Simulation summary

amorphous Ga-Zn mixed oxide with a molar Ga-to-Zn ratio of 5:1, Ga atom (bonded to 6 O; 2.85 Å from the defect) at interstitial H (charge -1; as a hydroxyl; nearest metals Ga at 2.4 Å, Ga at 2.5 Å, Ga at 2.8 Å, Ga at 3.0 Å and Ga at 3.2 Å); LAK on r2SCAN geometries (remark: such values missed their lab check; a learned potential made the glass; metals trap two of the electrons; includes a lasting rearrangement of the glass); quadrupole coupling C_Q of ⁷¹Ga -14.3 MHz
amorphous In-Ga mixed oxide with a molar In-to-Ga ratio of 1:5, Ga atom (bonded to 4 O at 1.80 to 1.88 Å), pristine, quenched model 6; HSE06 on r2SCAN geometries (remark: such values missed their lab check; a learned potential made the glass); quadrupole coupling C_Q of ⁷¹Ga -16.3 MHz